{"compound": "4H-SiC", "system": "point defect Ptᵢ, 4H polytype, charge +1, spin 1/2, about C1 symmetry, nucleus: Pt with 3 C at 1.93 to 2.18 Å and 4 Si at 2.14 to 2.53 Å, part of the defect, 1.93 Å from the atom with the most spin", "method": "HSE", "remark": "transition-metal guests' couplings missed their lab check; much of the isotropic part may be the PAW potential's error; the orbital term is left out, and may be large", "isotropic hyperfine interaction a_iso with platinum-195 [MHz]": -413}